First-principles data

Task: estimate the PBEsol on HSE06 geometries result for a complex of substitutional Si on the B site and substitutional Si on the B site in BN in F-43m (charge +1, spin 1/2, about C2v symmetry, nucleus: B with 4 N at 1.53 to 1.58 Å, 2.55 Å from the atom with the most spin, mean of 2 alike).
Answer: a_iso(¹¹B) 7.61 MHz, axial part b of the boron-11 hyperfine tensor (where A∥ = a + 2b) 1.48 MHz, ¹¹B quadrupolar coupling constant CQ -0.52 MHz and net spin within the atom's Voronoi cell 0.034 electrons